Crystal & Space group & Functional & Remark & Softest optical mode frequency at q = 0 (negative if unstable) [cm^-1] \\
\hline
HfAl12 & Fm-3m & PET-OMAD-S (machine-learned potential) & - & -177.0 \\
HfCr4Zn3 & P4/mmm & PET-OMat-S (machine-learned potential) & not the ground state & 76.19 \\